Task: estimate the DFT (PBE) result for Pb2STe [Pm].
Answer: mean distance from the Pb site to its first shell of neighbours 2.836 Å

Q: What does DFT (PBEsol) give for ordered PbTe₀.₅Se₀.₂₅S₀.₂₅ [#8]?
A: The mean distance from the Pb site to its first shell of neighbours is 3.494 Å.

Task: estimate the DFT (PBEsol) result for C1 Ge1 Pb6 [#6].
Answer: mean distance from the Pb site to its first shell of neighbours 3.056 Å

Q: What does rev-vdW-DF2 give for Sn3Pb5Se7Te [Pm]?
A: The mean distance from the Pb site to its first shell of neighbours is 3.069 Å.